La$_{3}$FeO$_{6}$ in No. 36 was studied in PBE+U, where its net magnetic moment equals 0.50 μB/atom. Within PBEsol, NaAgRuCl$_{6}$ in No. 149 is found to have a net magnetic moment of 0.22 μB/atom. FeCuBi$_{2}$O$_{6}$ in No. 146 was studied in LMBJ (remark: not the ground state), where its net magnetic moment equals 0.30 μB/atom. OsTlBr$_{6}$ in No. 166 (-1.5% strain applied along the [11$\bar{2}$0] axis) was studied in r2SCAN, where its net magnetic moment equals 0.00 μB/atom. PuTl$_{3}$ in No. 221 (biaxial ε$_{∥}$ = +4.5%, (111) plane) was studied in PBEsol, where its net magnetic moment equals 0.00 μB/atom. Within LDA, Ta$_{2}$TiWCo$_{8}$ in No. 115 (remark: doubtful: the result may owe much to the strain of another method's geometry) is found to have a net magnetic moment of 0.00 μB/atom. Pd6NiBi in P4/mmm was studied in OFR2, where its net magnetic moment equals 0.20 μB/atom. MnFe$_{8}$Pt$_{3}$ in No. 10 was studied in r2SCAN (remark: not the ground state; doubtful: it relaxed to a cell whose proportions differ from the given one's by over 8%), where its net magnetic moment equals 2.39 μB/atom.